DFT results

Y₄As₂O (100) surface [I4/mmm] | r2SCAN+rVV10 | electron work function: 3.07 eV
NbWB (niobium tungsten boride) [Cmcm], (150) surface plane | DFT (r2SCAN) | electron work function: 4.65 eV
Pt5CdSi [P4/mmm], (111) surface | DFT (r2SCAN) | electron work function: 4.99 eV
Ru₅Ir₄ intermetallic [I4/mmm], (110) surface plane | DFT (r2SCAN) | electron work function: 5.22 eV
Y2Zn5Si [P21/m], (113) surface | r2SCAN+rVV10 | electron work function: 4.00 eV
MgPt₅Si (magnesium platinum silicide) [P4/mmm], (113) surface plane | DFT (r2SCAN) | electron work function: 5.11 eV
NiRh₃Cd₂ intermetallic [R3̄m], (011̄2) surface plane, no spin | DFT (r2SCAN) | electron work function: 4.54 eV
W2N [P63/mmc], (0001) surface | DFT (r2SCAN) | electron work function: 5.73 eV